C dangling-bond trap with three Si back-bonds near the nitridated SiO2/4H-SiC interface on the polar faces, 1.0 Å into the 4H-SiC from interface 2, the C face, (000-1), of 4H-SiC against nitrided SiO2, Fermi level at the VBM of 4H-SiC, against H2 molecules by HISS (remark: one site in one model; not checked against measurements) -> formation energy starting from the H-saturated site, charge state q = +1 2.25 eV, formation energy starting from the H-saturated site, charge state q = 0 2.07 eV, formation energy starting from the H-saturated site, charge state q = -1 4.21 eV
silicon dangling bond back-bonded to three silicon atoms near the interface of Al2O3 with Si(001), 0.6 Å into the Si from interface 2, the lower (001) face of Si against Al2O3, Fermi level at the VBM of Si, against H2 molecules by r2SCAN (remark: one site in one model; not checked against measurements) -> formation energy starting from the H-saturated site, charge state q = +1 1.40 eV, formation energy starting from the H-saturated site, charge state q = 0 1.16 eV, formation energy starting from the H-saturated site, charge state q = -1 1.66 eV
SiO2/Si(001) (model 3), Si dangling bond (backed by three Si, a model of the Pb1 centre) near the interface, Si side, 1.1 Å from interface 1, Fermi level at the top of the Si valence band, w.r.t. H2 molecules by HSE06 (remark: one site in one model; not checked against measurements) -> formation energy starting from the H-saturated site, charge state q = +1 0.93 eV, formation energy starting from the H-saturated site, charge state q = 0 1.05 eV, formation energy starting from the H-saturated site, charge state q = -1 2.13 eV
a Ge dangling bond (backed by two Ge and one Si) near the interface of SiO2 on relaxed Si0.25Ge0.75(001), 0.5 Å into the Si0.25Ge0.75 from interface 2, Fermi level at the VBM of Si0.25Ge0.75, against H2 molecules by r2SCAN (remark: one site in one model; not checked against measurements) -> formation energy starting from the H-saturated site, charge state q = +1 1.69 eV, formation energy starting from the H-saturated site, charge state q = 0 0.97 eV, formation energy starting from the H-saturated site, charge state q = -1 0.76 eV
Ga dangling bond back-bonded to three N atoms near the Al2O3/Al0.25Ga0.75N(0001) interface, Al2O3/Ga-polar Al0.25Ga0.75N(0001) interface 1, 0.8 Å away on the Al0.25Ga0.75N side, EF = EV(Al0.25Ga0.75N), relative to H2 molecules by HSE06 (remark: one site in one model; not checked against measurements) -> formation energy starting from the H-saturated site, charge state q = +1 -2.04 eV, formation energy starting from the H-saturated site, charge state q = 0 0.96 eV, formation energy starting from the H-saturated site, charge state q = -1 4.38 eV
a Ge dangling bond (backed by three O) near the interface of GeO2 on Ge(001), 3.6 Å into the amorphous GeO2 from interface 2, Fermi level at the VBM of Ge, against H2 molecules by HSE06 (remark: one site in one model; not converged with the cell's size; not checked against measurements) -> formation energy starting from the H-saturated site, charge state q = +1 1.25 eV
Ge dangling bond back-bonded to two Ge and one O near the Al2O3/Ge(001) interface, 0.2 Å into the Ge from interface 2, the lower (001) face of Ge against Al2O3, Fermi level at the VBM of Ge, against H2 molecules by HISS (remark: one site in one model; not checked against measurements) -> formation energy starting from the H-saturated site, charge state q = +1 0.27 eV, formation energy starting from the H-saturated site, charge state q = 0 0.77 eV, formation energy starting from the H-saturated site, charge state q = -1 1.21 eV
trivalent silicon center (nearest neighbors: two Si, one O) near the interface in HfO2/Si(001) with an interfacial layer of nitrided SiO2, 0.4 Å into the Si from interface 1, the upper (001) face of Si against SiO2, Fermi level at the VBM of Si, against H2 molecules by HISS (remark: one site in one model; not checked against measurements) -> formation energy starting from the H-saturated site, charge state q = +1 1.04 eV, formation energy starting from the H-saturated site, charge state q = 0 1.44 eV, formation energy starting from the H-saturated site, charge state q = -1 2.92 eV
Ga dangling bond back-bonded to three As atoms near the Al2O3/In0.5Ga0.5As(110) interface, 0.8 Å into the In0.5Ga0.5As from interface 2, the lower (110) face of In0.5Ga0.5As against Al2O3, Fermi level at the VBM of In0.5Ga0.5As, against H2 molecules by r2SCAN (remark: one site in one model; not checked against measurements) -> formation energy starting from the H-saturated site, charge state q = +1 -0.16 eV, formation energy starting from the H-saturated site, charge state q = 0 0.75 eV, formation energy starting from the H-saturated site, charge state q = -1 1.74 eV
dangling bond on an N atom bonded to two Si, near Si3N4/polar-GaN interfaces, 3.4 Å into the amorphous Si3N4 from interface 2, the N face, (000-1), of GaN against Si3N4, Fermi level at the VBM of GaN, against H2 molecules by HSE06 (remark: one site in one model; the defect moves or rebonds away from this site; not checked against measurements) -> formation energy starting from the H-saturated site, charge state q = +1 0.99 eV
Si3≡C• dangling bond near the Al2O3/4H-SiC(0001) interface, 1.0 Å into the 4H-SiC from interface 2, the C face, (000-1), of 4H-SiC against Al2O3, Fermi level at the VBM of 4H-SiC, against H2 molecules by HISS (remark: one site in one model; not checked against measurements) -> formation energy starting from the H-saturated site, charge state q = +1 2.19 eV, formation energy starting from the H-saturated site, charge state q = 0 2.04 eV, formation energy starting from the H-saturated site, charge state q = -1 3.86 eV
near-interface N dangling bond with three Ga back bonds for Si3N4 on polar-oriented Al0.25Ga0.75N, Si3N4/N-polar Al0.25Ga0.75N(000-1) interface 2, 1.0 Å away on the Al0.25Ga0.75N side, EF = EV(Al0.25Ga0.75N), relative to H2 molecules by HISS (remark: one site in one model; not checked against measurements) -> formation energy starting from the H-saturated site, charge state q = 0 2.56 eV, formation energy starting from the H-saturated site, charge state q = -1 4.57 eV
a Si dangling bond (backed by two N and one O) near the interface of Si4O5N2 on Si(001), 4.1 Å into the amorphous Si4O5N2 from interface 1, Fermi level at the VBM of Si, against H2 molecules by HSE06 (remark: one site in one model; not checked against measurements) -> formation energy starting from the H-saturated site, charge state q = +1 0.81 eV, formation energy starting from the H-saturated site, charge state q = 0 0.70 eV, formation energy starting from the H-saturated site, charge state q = -1 2.01 eV
Si dangling bond (backed by three N) near the interface of SiO2 on Si3N4 (model 2), 2.4 Å into the amorphous Si3N4 from interface 2, Fermi level at the VBM of amorphous Si3N4, against H2 molecules by r2SCAN (remark: one site in one model; not checked against measurements) -> formation energy starting from the H-saturated site, charge state q = +1 1.34 eV, formation energy starting from the H-saturated site, charge state q = 0 1.75 eV, formation energy starting from the H-saturated site, charge state q = -1 3.72 eV
Si dangling bond back-bonded to one Ge, one O and one Si near the interface of HfO2/SiO2 on Si0.75Ge0.25(001) pseudomorphically strained to Si, 0.6 Å into the Si0.75Ge0.25 from interface 1, the upper (001) face of Si0.75Ge0.25 against SiO2, Fermi level at the VBM of Si0.75Ge0.25, against H2 molecules by HISS (remark: one site in one model; not checked against measurements) -> formation energy starting from the H-saturated site, charge state q = +1 0.99 eV, formation energy starting from the H-saturated site, charge state q = 0 1.33 eV, formation energy starting from the H-saturated site, charge state q = -1 2.78 eV
Ge•(Si₂Ge) dangling bond near the relaxed Si0.5Ge0.5(001)/SiO2 boundary, 0.5 Å into the Si0.5Ge0.5 from interface 2, Fermi level at the VBM of Si0.5Ge0.5, against H2 molecules by r2SCAN (remark: one site in one model; not checked against measurements) -> formation energy starting from the H-saturated site, charge state q = +1 1.70 eV, formation energy starting from the H-saturated site, charge state q = 0 0.99 eV, formation energy starting from the H-saturated site, charge state q = -1 0.90 eV